DFT results

hybrid DFT (HSE06) gives MgGa4As4Se (space group R3m) a computed E_g of 1.09 eV. evGW0@r²SCAN predicts that CaMgAgAlS4 (space group I-4) has a computed E_g of 3.85 eV. In experiments on unstrained BeSe (F-43m), the band gap is 4.2 eV. DD-r²SCANH gives zincblende beryllium selenide (space group F-43m) (+1.5% biaxial strain in the (001) plane) a computed E_g of 3.83 eV. evGW@r²SCAN gives KNaTl2I4 (space group P2/m) (+3% uniaxial strain along [100], other dimensions held) a computed E_g of 4.90 eV. hybrid DFT (HSE06) gives BaAu2ZnGa (space group I-4m2) a computed E_g of 0.00 eV. mTASK predicts that Ca2AlNbO6 (space group I4/m) has a computed E_g of 4.53 eV. sX-LDA gives Li2BiAsO6 (space group C2) a computed E_g of 3.52 eV. DFT (LDA) predicts that LaPt3Al2 (space group P6/mmm) (+6.75% shear strain between [0001] and [11-20]) has a computed E_g of 0.00 eV.